Co_Ru at the Σ5 (210)[001] STGB of CsCl-type RuAl (1 solute atom per 1.19 nm²) was studied in RPBE (remark: not checked against measurements), where its ΔE_seg for the lowest-energy segregation site, bulk RuAl substitutional reference (negative = attractive) equals 0.04 eV.